Task: estimate the DFT-HSE06 result for YAl3C3 in P63/mmc.
Answer: calculated band-gap energy 0.6 eV

Task: estimate the DFT-r2SCAN result for Ba₃AgCu₂S₃F₃ in Pmmn, orthorhombic.
Answer: crystallographic density D_x 5.60 g/cm^3, decomposition energy ΔE_d (compound minus competing phases) 19 meV atom⁻¹ and E_coh per atom 4.62 eV/atom

Q: What does r2SCAN+rVV10 give for CsNd8Co8Si8 in Cmmm (remark: 4f levels left out)?
A: The calculated band-gap energy is 0.0 eV.

Q: What does HSE06+D3 give for CsTaSb2 in I-42d?
A: The heat of formation is 0.3 eV/atom.